First-principles data

* interstitial F at the coincidence interface of tetragonal MoSi2(110) with bcc Ta(110), A = 1.06 nm² per solute, coincidence lattice of 3:7 surface meshes, azimuthal rotation 24.7°, Ta strained by 1.4% and -3.1%: r2SCAN (remark: not checked against measurements; an idealized interface, with no sites tried inside the Ta) E_seg,min (bulk interstitial reference in MoSi2, negative = bound) -4.12 eV
* slab of Ge(111) whose top-layer atoms are each capped with one H, etch step (*Ge)3GeH + F2(g) → (*Ge)2GeHF + *GeF (F2 breaking the Ge-Ge back bond), simulation cell of 1.25 nm²: rev-vdW-DF2//r²SCAN+rVV10 (remark: not checked against measurements) energy of the product state with respect to the non-interacting reactants -5.09 eV
* monoclinic (P21/c) ZrO2 with Se on 3.12% of the anion sites, stress-free, Zr32O62Se2 cell: HSE06 on r²SCAN+rVV10 geometries (remark: not checked against measurements) HOMO offset relative to the polar orthorhombic Pca2_1 phase, with levels aligned at the anions -0.64 eV, conduction band minimum relative to that of the polar Pca21 phase (aligned at the anions) -0.04 eV
* product complex of the gas-phase ligand exchange Cu(dmap)2 + AlCl3 → Cu(dmap)Cl + Al(dmap)Cl2, doublet; dmap: 1-dimethylamino-2-propoxide: ωB97X-D3(BJ) Al-O bond distance (bond that forms during the reaction) 1.82 Å, Al-O Mayer bond order (bond formed by the reaction) 1.15
* AlN, substitutional Tc on the Al site (TcAl), charge state +1, total spin 1/2, point group approx. Cs: PBEsol on HSE06 geometries N↑ − N↓ summed over all Al atoms 0.07 electrons, N↑ − N↓ summed over all N atoms 0.21 electrons, N↑ − N↓ summed over all Tc atoms 0.72 electrons
* CHOH adsorbed on a (110) molybdenum surface already carrying 2.3 ethylcyclopentadienyl ligands per square nanometer, in-plane cell area 1.75 nm²: rev-vdW-DF2 (remark: this method missed its lab check on clean surfaces) ΔE_f (vs. CH4(g), H2O(g), H2(g)) 1.18 eV
* α-quartz SiO2(10-10) with 7.6 vicinal silanols per nm², ordered monolayer of the aminosilane C8H21NSi (O-H* + R-SiMe2(NMe2) → O-SiMe2R* + HNMe2, R = butyl), molecular coverage 2.55 nm⁻², 2 per periodic cell: BEEF-vdW on rev-vdW-DF2 geometries (remark: not checked against measurements) energy change per molecule on reaction of the gas with the uncoated surface (negative if energy is released) -0.89 eV
* hydrogenated a-C containing 36 atom % H (C96H54 supercell), reaction C=C + HBr → C(Br)-CH of one molecule with one C=C bond, at one 1.35 Å bond picked for a low transition state, with the attacked C bonded to 1 H and 2 C, and the double bond's other C to 1 H and 2 C at angles of 118° and 125° to the bond, in the product: r²SCAN+rVV10 (remark: the glass is a bond-switching model) Bader atomic charge Q of the attacked carbon centre 0.00 e, Bader atomic charge of the other C in the double bond 0.03 e, net Bader charge on the reacting molecule's Br -0.19 e, Bader effective charge of the H atom that undergoes transfer 0.02 e